Computed values

gas-phase reaction Ir[MeC(NMe)2](CO)2 + O → Ir(CH3NC(CH3)NCH2)(CO)2 + OH, Me-amd: N,N'-dimethylacetamidinate
functional: ωB97X-D3(BJ)
Hirshfeld charge on the Ir in the first product: 0.03 e
O-H distance (new bond in the second product): 0.98 Å
O-H Mayer bond order (new bond in the second product): 0.99
Hirshfeld charge on the O in the second product: -0.17 e